| formula | system | functional | remark | ⟨ICOHP⟩ of Br–Ti bonds, added Br bound to 1 Ti [eV] | mean ICOBI per Br–Ti bond, added Br with 1 Ti neighbors |
|---|---|---|---|---|---|
| bare TiO2-terminated tetragonal SrTiO3(001) after adsorption of 2.5 HBr per nm² | A = 1.21 nm² per surface cell | r2SCAN+rVV10 | a rebuilt layer, which a real surface needn't reach; from a provisional projection | -3.55 | 0.75 |